Task: estimate the r²SCAN result for LaEuRu4Si4 [No. 123].
Answer: average Bader charge of La 1.60 e, average Bader charge of Eu 1.43 e, average Bader charge of Ru -1.01 e and average Bader charge of Si 0.25 e